DFT results

HfZrSn2Se8 (P-1); r²SCAN (remark: doubtful: it includes the strain energy of another functional's geometry); HfSnSe<sub>4</sub>–ZrSnSe<sub>4</sub> mixing energy (P-1 endmembers as reference) 0.185 meV/atom